According to PBEsol+DMFT at 600 K with a fixed double counting, paramagnetic, orthorhombic CoFeSi (Pnma) (double counting: fixed, bands: pbesol, kelvin: 600) has a paramagnet's gap by DMFT of 0.0 eV, a mass enhancement by DMFT of 1.70, an electronic heat capacity coefficient γ by DMFT, per formula unit of 17.5 mJ/(mol K²), a paramagnet's largest lasting local moment along one axis by DMFT of 0.70 μB and a largest instantaneous local moment along one axis by DMFT of 1.81 μB. According to DFT (r2SCAN), triclinic WIn2O3 (P-1) has a density of 7.48 g/cm³, a cohesive energy of 5.08 eV/atom and a states at Fermi level of 0.11 per eV per atom. According to DFT-PBEsol, a (10-12)-oriented hexagonal FeMn3Sc2 surface (P63/mmc) has a work function of 3.5 eV. At the r2SCAN+U level, CuCo3O4 (P42/mmc) shows an energy of formation of -1.1 eV per atom.